First-principles data

DFT-r2SCAN predicts that a (0001) slab of tripotassium phosphide [P6_3/mmc, hexagonal] (5.1 Å film) has an IP of 2.00 eV.